Calculated properties

r²SCAN gives an O atom (bonded to 1 In and 3 Zn; 2.75 Å from the defect) at an O vacancy holding two H (charge 0; as two H on metals; the missing O was bonded to 4 Zn; nearest metals Zn at 1.9 Å, Zn at 2.0 Å, Zn at 2.1 Å, Zn at 2.1 Å and Zn at 3.7 Å) in amorphous In-Ga-Zn-O (In:Ga:Zn = 1:1:4) (remark: not checked against measurements; a learned potential made the glass; includes a lasting rearrangement of the glass; with the core hole its sign may differ) an initial-state O 1s binding-energy shift (relative to its element's mean in the defect-free film) of 0.17 eV and an initial-state O 1s binding-energy shift (relative to the same atom without the defect) of -0.29 eV.

GGA-PBEsol predicts that anti-site disordering in palladium silicide (PdSi) (Pnma) (long-range atomic order 0.75, ordered limit 1, random limit 0) (remark: a cell changed shape, which a film might not allow) has a root-mean-square displacement of the atoms from their lattice sites of 0.39 Å and a largest principal strain against the perfect crystal at equal volume (in any cell, uncertain by up to 2 points) of 4.8 %.

RPBE gives alpha-CTa2 (P-3m1) a lattice constant a of 3.136 Å and a lattice constant c of 4.984 Å. Measurements on CTa2 (P-3m1) find a = 3.105, c = 4.944 Å (hcp).

ωB97M-V//r²SCAN+rVV10 gives the reaction In(CH3)3(g) → In(CH3)2* + CH3* (dissociative adsorption; In(CH3)2 goes to the N atom and CH3 to the Ga atom) at two bonded surface atoms (bare Ga and bare N) on clean GaN(11-20) (1.14 nm² cell) (remark: r2SCAN+rVV10 missed its lab check on barriers; a lower path may exist) an activation barrier (from the adsorbed state) of 0.37 eV, a transition-state energy (relative to the separated reactants) of -1.60 eV and a reverse barrier of 0.60 eV.

HSE predicts that an O vacancy near the interface of SiO2 on Si(001) (model 2) (1.4 Å into the Si from interface 1, total charge 0, reaction: Si-Si + H2 → Si-H + H-Si) (remark: one path at one site in one model; may include a change elsewhere in the stack; not checked against measurements) has an energy of the transition state relative to the neutral site alone and H2 in the gas of 2.34 eV and an energy of the final state relative to the neutral site alone and H2 in the gas of 0.44 eV.

one-shot HSE06 on r²SCAN+rVV10 orbitals and geometries predicts that a vacuum-separated ZrO2 (100) slab containing 6 cation planes and constructed from the antipolar orthorhombic structure (space group Pbca) (indexed with a = 10.1 Å, b = 5.3 Å, c = 5.1 Å, coverage of 1 NH3 per 27 Å² on each surface) (remark: not checked against measurements; sensitive to the arrangement of H) has a change in ionisation energy from the bare film (from the bulk band edge, mean of both faces) of -2.00 eV.

HSE06-D3//r²SCAN+rVV10 gives SiH3 adsorbed on fluorinated α-Al2O3(0001), with 15.3 bridging F per nm² (coverage 0.73 per nm², intact) (remark: not checked against measurements) an adsorption energy (negative if bound) of -0.24 eV.

harmonic transition-state theory on rev-vdW-DF2 predicts that the reaction H2* + Cl* → HCl* + H* on Rh(111) precovered with 6.0 I per nm² (cell cross-section 1.01 nm^2) (remark: this method missed its lab check on clean surfaces' barriers; DFT didn't follow the whole path) has a log10 of the forward rate constant in s⁻¹ (200 °C, per site at unit coverages) of 1.0, a log10 of the forward rate constant in s⁻¹ (300 °C, per site at unit coverages) of 3.0, a log10 of the forward rate constant in s⁻¹ (400 °C, per site at unit coverages) of 4.4 and a log10 of the backward rate constant in s⁻¹ (300 °C, per site at unit coverages) of 5.2.

r²SCAN+rVV10 predicts that a slab model of the orthorhombic Pca21 Hf0.5Zr0.5O2 (010) surface (free-standing, 6 cation layers) (c-axis polarization, plane-by-plane Hf/Zr alternation, top and bottom each with 1 × (2 Cl in place of one O) per 27 Å² cell) (remark: not checked against measurements; the k-mesh can miss a band edge) has an ionisation energy (mean of both faces) of 7.77 eV, an electron affinity (mean of both faces) of 4.34 eV and a calculated band gap (counting any surface states) of 3.43 eV.

rev-vdW-DF2 gives the reaction AlH(CH3)Cl* → AlH(CH3)* + Cl* on Al-terminated γ-TiAl(110) a Al-Cl distance in the transition state (breaking bond) of 3.12 Å, a magnitude of the transition state's imaginary frequency (rigid slab) of 63 cm-1, a net Bader charge on the adsorbate in the transition state of -1.33 e and a zero-point correction to the forward barrier of -0.01 eV.

PW6B95-D3(BJ)//ωB97X-D3(BJ) gives the gas-phase protolysis Rh(cod)Cp + N2H4 → Rh(NH2NH)(cod) + CpH (cod: 1,5-cyclooctadiene) (remark: the same calculation in ωB97M-V missed its lab check on transition metals' reaction enthalpies) a reaction enthalpy at 298 K of 129.6 kJ/mol.

r²SCAN+rVV10 predicts that one NH3 molecule in amorphous SiO2 network (static geometry at the minimum-energy site of one simulation cell, centre 2.29 Å from the closest atom of the guest-free glass, closest contact H···O = 1.88 Å) (remark: a learned potential made the glass) has a harmonic wavenumber of the guest with the glass held still (highest mode) of 3540 cm-1, a harmonic wavenumber of the guest with the glass held still (2nd highest mode) of 3500 cm-1, a harmonic wavenumber of the guest with the glass held still (3rd highest mode) of 3400 cm-1, a harmonic wavenumber of the guest with the glass held still (4th highest mode) of 1650 cm-1, a harmonic wavenumber of the guest with the glass held still (5th highest mode) of 1620 cm-1 and a harmonic wavenumber of the guest with the glass held still (6th highest mode) of 1310 cm-1.

harmonic transition-state theory on r²SCAN+rVV10//rev-vdW-DF2 gives Ti(HCl)NCl* dissociation into TiNCl* and HCl* on the N/Ti-terminated TiN(100) surface (remark: the same calculation in rev-vdW-DF2 missed its lab check on barriers; freeing the products takes more than this barrier; a reactant or product has no intact minimum) a log10 of the forward rate constant in s⁻¹ (200 °C) of 12.4, a log10 of the forward rate constant in s⁻¹ (300 °C) of 12.4 and a log10 of the forward rate constant in s⁻¹ (400 °C) of 12.4.

scalar-relativistic ωB97M-V gives an isolated pair of neutral P and Ni atoms (lowest electronic state found, spin-unrestricted) (remark: unlike r2SCAN's) a net number of unpaired spins (0.8 Å apart) of 1 and a net number of unpaired spins (1.8 Å apart) of 3.

ωB97M-V/C-PCM//B3LYP-D4 gives the reaction of the HF2⁻ anion with NbO(OH)2–ONbO(OH)2 (model compound for Nb2O5) that cleaves the Nb–O linkage in water (3 additional explicit water molecules, 1 M etchant, pathway in which the metal first binds the incoming group) (remark: this method missed its lab check; the change with temperature is unreliable; the metal has fewer neighbors than in many solids, so may react far more easily than its film; the metal may hold too few waters; ωB97M-V's barriers on metals are below measured ones; forms with a further bridge, which can be much lower, were left out) a log10 of the Eyring rate per bond in s⁻¹ (80 °C, 1 mol/L of etchant) of 3.0.

rev-vdW-DF2 on r²SCAN+rVV10 geometries gives the reaction Si-O + H2 → Si-H + H-O of one molecule with one Si-O bond in BPSG dielectric containing three boron and two phosphorus atoms per 14 silicon atoms (represented by Si28B6P4O75) (lowest obtained in a survey of bonds of the same type) (remark: the same calculation in r2SCAN+rVV10 missed its lab check on reaction energies; the glass is a bond-switching model; includes a lasting rearrangement of the glass) a reaction energy (from the free gas and the empty glass, negative if favourable) of 0.45 eV.

HSE06+rVV10 on r²SCAN+rVV10 geometries gives one Co atom on free-standing monolayer 1H-MoTe2 with one Te vacancy in the upper face (remark: the same calculation in r2SCAN+rVV10 missed its lab check) a binding energy (at its deepest site, against the free atom, positive if bound) of 3.55 eV, an energy relative to the free atom (at the transition state for passing through) of -1.47 eV, an energy relative to an adatom on the pristine sheet (at its deepest site) of -2.32 eV and an energy relative to an adatom on the pristine sheet (at the transition state for passing through) of -0.24 eV.

B2GP-PLYP-D3(BJ)//ωB97X-D3(BJ) predicts that the gas-phase dissociative ionization e⁻ + BMe2(SiCl3) → BMe(SiCl3) + CH3⁺ + 2 e⁻ (remark: not checked against measurements) has a thermochemical threshold energy at 0 K of 14.05 eV.

GGA-PBEsol gives polar orthorhombic (Pca21) Hf0.5Zr0.5O2 with Ti on 6.25% of the cation sites ((001) film at -2% biaxial strain, one quasi-random Hf15Zr15Ti2O64 cell, single domain, axis 1 the long one and 3 along the polarization as counted from fluorite) (remark: not checked against measurements) a piezoelectric constant d33,f of a clamped film (along its normal) of -1.94 pm/V.

RPBE//r²SCAN+rVV10 gives the etch step CF3I(g) → CF3 (on 1 O and 2 Sr) + I (on 2 Sr) (CF3I breaking its C-I bond) on clean tetragonal SrTiO3(001) with SrO as the outermost layer (1.21 nm^2 surface supercell) (remark: not checked against measurements) an activation barrier (from the adsorbed state) of 1.94 eV, a transition-state energy (relative to the separated reactants) of 1.42 eV and a reverse barrier of 4.54 eV.

r²SCAN with HSE06 band edges predicts that the Pd_{Ge} defect in zinc blende GeSi (F-43m) (each chemical potential set to the energy per atom of the pure element) (remark: not checked against measurements) has a formation energy with Fermi level in mid gap of 0.99 eV and a most stable charge with Fermi level in mid gap of 0.00 e.

r²SCAN+rVV10 predicts that a Hf atom (bonded to 4 O) of gaseous tetraisopropoxohafnium (Hf(OiPr)4) (isolated, in vacuum) has a bond length Hf-O of 1.92 Å.

r²SCAN+rVV10 predicts that a Si atom (in H4NSi3; bonded to H and N, and to 2 Ru and 2 Al of the surface) of reacted trisilylamine (split into H4NSi3 (on Al and Ru) and 5 × H (on Ru)) on bare, unpassivated (110) RuAl (coverage 1.00 × 10¹⁴ cm⁻²) (remark: other products may be lower) has a height above the adsorbate-free surface's top heavy atom of 1.8 Å.

rev-vdW-DF2 gives C substituting for one Si atom at a depth of 1.6 Å in Ni/Si-terminated NiSi(010) (lattice parameters b < a < c) (remark: this method missed its lab check on pure metals; metastable, as a structure with a displaced host atom lies lower) a substitution energy (C taken from gaseous CH4 minus 2 H2, Si returned to solid Si) of 3.68 eV and a segregation energy (from the like site 5.0 Å deep, negative if this site is favored) of -0.42 eV.